{"formula": "trigonal CsSbP2O8", "sg": "No. 147", "xc": "HSE06@PBE", "theoretical band gap [eV]": 5.07}
{"formula": "tetragonal ordered CsCl0.5Br0.5", "sg": "No. 99", "xc": "GGA-PBE", "electron effective mass [m_e]": 0.34}
{"formula": "cubic LaB6 (lanthanum boride)", "sg": "No. 221", "xc": "AM05", "theoretical band gap [eV]": 0.00}
{"formula": "tetragonal MnS (manganese sulfide)", "sg": "No. 129", "case": "at a pressure of 2 GPa", "xc": "GGA-PBEsol", "mean Fermi velocity [10⁵ m/s]": 2.663, "spin polarisation near the Fermi level [%]": -16.84, "largest spin moment on one atom [μB]": 1.175, "measured": "MnS (α, Fm-3m) at ambient pressure: ordered moment 5 μB (for Mn, low temperature, neutron diffraction)"}
{"formula": "tetragonal HfGeO4", "sg": "No. 113", "case": "(001)-plane biaxial strain: -1.2%", "xc": "revTPSS", "electron effective mass [m_e]": 0.39}
{"formula": "rhombohedral ordered CuS0.8Se0.2", "sg": "No. 160", "xc": "GGA-PBE", "formation energy [eV/atom]": -0.16}
{"formula": "CuHf", "sg": "Pm-3m", "xc": "HSE", "largest spin moment on one atom [μB]": 0.312}
{"formula": "monoclinic SbPO5", "sg": "No. 15", "case": "strained +3.6% in shear between [010] and [100]", "xc": "LDA", "energy relative to the unstrained cell [meV/atom]": 2.350, "shear stress [GPa]": 1.745}
{"formula": "RhCuAl", "sg": "P3m1", "xc": "GGA-PBEsol", "theoretical band gap [eV]": 0.00}
{"formula": "Ge4S2SeTe", "sg": "Pm", "case": "+1% uniaxial strain along [100]", "xc": "rev-vdW-DF2", "longest distance from Se to its first shell of neighbours [Å]": 2.616, "mean transverse strain [%]": -0.295}
{"formula": "trigonal NbSi3C4", "sg": "No. 156", "xc": "MACE-MPA-0 (machine-learned potential)", "formation energy [eV/atom]": -0.15}
{"formula": "D022 ZrAl3", "sg": "I4/mmm", "xc": "LDA", "lowest optical phonon at the zone centre (negative if imaginary) [cm⁻¹]": 127.7}